Computed values

Task: estimate the r2SCAN meta-GGA result for cleavage through a sheet of Pb on Si sites in the (111) plane of Si [Fd-3m] (1.95 Pb per nm² or 1 per 4 primitive cells of the plane, neutral cell, cut between atomic planes 2.36 Å apart) (remark: on a k-mesh that may miss the band edges).
Answer: theoretical band-gap energy at an unrelaxed cleavage opening of 0.25 Å 0.45 eV, theoretical band-gap energy at an unrelaxed cleavage opening of 0.45 Å 0.38 eV, theoretical band-gap energy at an unrelaxed cleavage opening of 0.6 Å 0.32 eV, theoretical band-gap energy at an unrelaxed cleavage opening of 0.65 Å 0.29 eV, theoretical band-gap energy at an unrelaxed cleavage opening of 0.9 Å 0.16 eV and theoretical band-gap energy at an unrelaxed cleavage opening of 1.4 Å 0.00 eV